LaNaO6Ti2 (#31) / DFT (r2SCAN) / volume 11.5 Å³ per atom